With v2-sregTM, we obtain for the (10-10) surface of La3NiSn (P63/mmc) (19.2 Å film) a density of states within about 0.2 eV of the Fermi level of 1.103 states/eV per atom. Calculations on the hexagonal intermetallic RuPt (11-20) surface (P-6m2, hexagonal) (5.5-Å-thick slab) with PBEsol yield a work function of 5.00 eV. With LDA, we obtain for a nanosheet of trigonal chromium palladium telluride (Cr2PdTe6) (P-31m, trigonal) (1 monolayer) a magnetic moment of 0.57 μB per atom. Calculations on the point defect Zr_In (6-fold site) in trigonal intermetallic Pt2In3 (P-3m1, trigonal) (1-in-18 replacement) with OFR2 (remark: doubtful: it includes the strain energy of another functional's geometry) yield a substitution energy of -0.68 eV. With r2SCAN, we obtain for a neutral Y vacancy in Y3Au2Ag3 (P31m) (24-atom cell) a mean outward shift of the defect site's first shell of neighbours of 0.033 Å and a largest shift of a host atom of 0.300 Å. Calculations on a sheet of Ga2SeS (Pm) (1 layer) with HSE12s (remark: doubtful) yield an electron effective mass of 0.44 electron masses. With LDA, we obtain for orthorhombic ordered CaPb2Te0.5Se1.5S (Pmm2, orthorhombic) (remark: doubtful: it includes the strain energy of another functional's geometry) a formation energy of -0.99 eV per atom. With PBEsol, we obtain for tetragonal barium lanthanum titanium oxide (BaLaTi2O6) (P4/mmm, tetragonal) a density of states within about 0.4 eV of the Fermi level of 0.259 states/eV per atom. Calculations on the point defect Si_Bi in rhombohedral intermetallic La3CoBi (R-3m, rhombohedral) (1-in-7 replacement) with LDA yield a density of states within about 0.4 eV of the Fermi level of 0.857 states/eV per atom. Calculations on the point defect V_Sr^0 (12-fold site) in orthorhombic strontium palladium antimonide (Sr3Pd4Sb4) (Pmmm, orthorhombic) (33-site supercell, all Δμ = 0 relative to the elemental phases) with r2SCAN yield a formation energy of 3.89 eV. Calculations on the (110) surface plane of monoclinic manganese gallium oxide (MnGa2O4) (C2/m, monoclinic) (14.3-Å-thick slab) with LDA (remark: not the ground state) yield a magnetic moment of 0.71 μB per atom. With DD-RSH-CAM, we obtain for cubic Ag3PSe4 (P-43n, cubic) a calculated widest gap near the Fermi level of 1.185 eV and a calculated gap between filled and empty levels of 1.185 eV. With HSE06, we obtain for tetragonal hafnium platinum silicide (Hf2PtSi2) (P4/mbm, tetragonal) a calculated band gap of 0.00 eV. Calculations on the point defect V_B^0 in orthorhombic iron cobalt nickel boride (Fe4Co3NiB4) (Amm2, orthorhombic) (supercell of 36 atoms) with r2SCAN yield a mean outward shift of the defect site's first shell of neighbours of -0.013 Å and a largest shift of a host atom of 0.083 Å. With PET-OMat-S (machine-learned potential), we obtain for the point defect Ga_Si (site 1 of 8) in rhombohedral GeSi8C (R3m, rhombohedral) (1-in-32 replacement) a substitution energy of 0.68 eV. With PBEsol, we obtain for Cl substituting for O (site 1 of 2) in NaCoNi2O6 (C2/m) (1 in 30) a net spin moment of the cell of 1 μB and a largest spin moment on one atom of 0.601 μB.